r²SCAN with HSE06 band edges run on La3SbO3 (space group C2/m), O vacancy, site 4i at 0.31 0 0.59 finished: transition level above valence band (+1/0) = 0.57 eV, transition level below conduction band (+1/0) = 0.72 eV, transition level above valence band (0/-1) = 0.65 eV, transition level below conduction band (0/-1) = 0.65 eV, transition level above valence band (-1/-2) = 1.14 eV, transition level below conduction band (-1/-2) = 0.16 eV
r²SCAN+rVV10 run on Ba4HfAs4 (space group P42/nmc), (100) surface, ending in Ba (out of BaAs) over As (out of BaAs) and Ba2HfAs2 finished: surface energy = 0.69 J/m2
r²SCAN with HSE06 band edges run on Y₂WO₆ (space group No. 19), O monovacancy, Wyckoff position 4a (0.08, 0.84, 0.03) (remark: further charges may be stable) finished: zero phonon line (hole capture at charge +1) = 3.96 eV, relaxation energy (hole capture at charge +1) = 1.37 eV, mean phonon energy (hole capture at charge +1) = 56 meV, lower bound on the Huang Rhys factor (hole capture at charge +1) = 24.7, classical barrier to nonradiative capture (hole capture at charge +1) = 1.22 eV, emission peak if radiative (hole capture at charge +1) = 2.59 eV
r²SCAN+rVV10 run on SiSe (space group No. 36) finished: layer thickness between outermost nuclei = 4.23 Å, layer spacing in the crystal = 7.02 Å, shortest contact between layers = 3.84 Å
r²SCAN+U run on Ni₀.₂₅Mg₀.₇₅PdF₆ (space group No. 148), random-alloy phase finished: energy of formation = -2.23 eV/atom
r²SCAN run on TiTa3N4 (space group Pm-3m), (211) surface, ending in N (out of Ta2N2) over TiTaN2 finished: work function = 4.33 eV
r²SCAN+rVV10 with HSE06 band edges run on HfSe₃ (space group No. 11), Br incorporated on the Se sublattice, Wyck. 2e, frac. coords [0.74, 0.25, 0.45] finished: transition level above valence band (+1/0) = 0.90 eV, transition level below conduction band (+1/0) = 0.04 eV
r²SCAN+rVV10 run on AlTe (space group Fmm2) finished: exfoliation energy = 12.8 meV/Å², exfoliation energy = 46 meV/atom, exfoliation energy from a better stacking = 13.9 meV/Å²
r²SCAN run on ruthenarsenite (RuAs), neutral Ru monovacancy, ruthenium chemical potential at its upper limit finished: defect formation energy = 0.26 eV
r²SCAN+rVV10 with HSE06 band edges run on K2ThSeS2 (space group C2/m), S vacancy (remark: further charges may be stable) finished: zero phonon line (hole capture at charge +1) = 1.97 eV, relaxation energy (hole capture at charge +1) = 0.77 eV, mean phonon energy (hole capture at charge +1) = 20 meV, lower bound on the Huang Rhys factor (hole capture at charge +1) = 38.7, classical barrier to nonradiative capture (hole capture at charge +1) = 0.46 eV, emission peak if radiative (hole capture at charge +1) = 1.20 eV
HSE06 run on Ni₃PtSe₈ (space group No. 166) finished: computed layer band gap = 0.66 eV
r²SCAN run on B1 ScS, dilute Nb incorporated on the Sc sublattice (remark: with a chemical potential of -0.95 eV for the replaced atom) finished: heat of solution from its element = 1.81 eV
r²SCAN run on BaNbRhAs₂ (space group No. 119), (103)-oriented surface, outermost layer a half-occupied layer of Rh, subsurface As finished: work function = 3.65 eV
r²SCAN with HSE06 band edges run on B-Ta₂O₅ (space group No. 15), F incorporated on the O sublattice, Wyck. 8f, x/a = 0.11, y/b = 0.45, z/c = 0.97 (remark: further charges may be stable) finished: emission width at 300 K (hole capture at charge 0) = 0.56 eV
r²SCAN run on LiRhF6 (space group R-3), (0001) surface, ending in half a plane of Li over 3 F, from the bulk band edges finished: electron affinity = 8.75 eV
r²SCAN run on Y₂FeIr₄Ge₃ (space group No. 115), neutral Fe monovacancy, iron chemical potential at its upper limit finished: unrelaxed formation energy = 1.21 eV, change of net moment = 4 μB